| Crystal | System | Functional | Remark | Core-level Mo 3d5/2 binding energy (from the Fermi level, calibrated to one measured line) [eV] | Core-level Mo 3d5/2 binding-energy shift (relative to the substrate's own line) [eV] |
|---|---|---|---|---|---|
| uncovered (110) face of molybdenum | surface Mo atom (bonded to 10 Mo, and to O of the adsorbate; level with the adsorbate-free surface's top heavy atom; one of 3 alike) beside intact adsorbed tBuCOOH, adsorbed at an areal density of 0.89/nm² | PBEsol ΔSCF on r²SCAN+rVV10 geometries | its lab check passed, but had no case like this | 227.84 | -0.05 |